Q: What does PBEsol give for vacancy-compensated HfO2:Sr (space group Pca21, 6.25 at.% Sr on a cation basis, 3.12% of O sites empty, dopants filling neighboring cation planes ⊥ c in turn) (stress-free, Hf30Sr2O62 cell, lowest unconstrained path found for polarization reversal in 32 formula units) (remark: not checked against measurements)?
A: The polarization reversal barrier is 46.2 meV per formula unit.

Q: What does r2SCAN give for polar orthorhombic (Pca21) Hf0.5Zr0.5O2 with Sc on 3.12% of the cation sites and F on 1.56% of the anion sites (stress-free, one quasi-random Zr16Hf15ScO63F cell, uniform polarization reversal through the tetragonal structure) (remark: not checked against measurements)?
A: The polarization reversal barrier is 62.8 meV per formula unit, the ΔE between final and initial polarization states, E_final − E_initial, with dopants kept on their original sites is 4.8 meV per formula unit and the c-axis spontaneous polarization, half the polarization change on switching is 50.7 μC cm⁻².

Q: What does r²SCAN+rVV10 give for Ag-substituted polar orthorhombic HfO2 with Ag on 6.25% of cation sites and 4.69% of the O sites vacant to compensate it (stress-free, one quasi-random Hf30Ag2O61 cell, lowest unconstrained path found for polarization reversal in 32 formula units) (remark: not checked against measurements)?
A: The polarization reversal barrier is 19.4 meV per formula unit.

Q: What does PBEsol give for Ca-Ti co-doped wurtzite AlN with 8.33% Ca and 8.33% Ti on the cation sites ((0001) film at +3% biaxial strain, one quasi-random Al40Ca4Ti4N48 cell, uniform polarization reversal through the layered hexagonal structure) (remark: not checked against measurements)?
A: The polarization reversal barrier is 136.4 meV per formula unit, the ΔE between final and initial polarization states, E_final − E_initial, with dopants kept on their original sites is 13.9 meV per formula unit and the c-axis spontaneous polarization, half the polarization change on switching is 109.1 μC cm⁻².

Q: What does PBEsol give for Li-Hf co-doped wurtzite AlN with 8.33% Li and 16.7% Hf on the cation sites (stress-free, one quasi-random Al36Hf8Li4N48 cell, lowest unconstrained path found for polarization reversal in 48 formula units) (remark: not checked against measurements)?
A: The polarization reversal barrier is 64.6 meV per formula unit.

Q: What does HSE06 on r²SCAN+rVV10 geometries give for Lu-substituted polar orthorhombic HfO2 with Lu on 6.25% of cation sites and 1.56% of the O sites vacant to compensate it ((111) film at 0% biaxial strain, one quasi-random Hf30Lu2O63 cell, uniform polarization reversal with the polar and spacer layers swapping roles) (remark: not checked against measurements)?
A: The polarization reversal barrier is 63.5 meV per formula unit.

Task: estimate the LDA result for wurtzite GaN doped with 33.3% Lu on the cation sites ((0001) film at -2% biaxial strain, one quasi-random Ga32Lu16N48 cell, uniform polarization reversal through the layered hexagonal structure) (remark: not checked against measurements).
Answer: polarization reversal barrier 447.4 meV per formula unit, ΔE between final and initial polarization states, E_final − E_initial, with dopants kept on their original sites 2.0 meV per formula unit and c-axis spontaneous polarization, half the polarization change on switching 124.1 μC cm⁻²

Q: What does r²SCAN+rVV10 give for Mg-substituted polar orthorhombic Hf0.5Zr0.5O2 with Mg on 6.25% of cation sites and 3.12% of the O sites vacant to compensate it ((111) film at -2% biaxial strain, one quasi-random Hf15Zr15Mg2O62 cell, lowest unconstrained path found for polarization reversal in 32 formula units) (remark: not checked against measurements)?
A: The polarization reversal barrier is 17.7 meV per formula unit.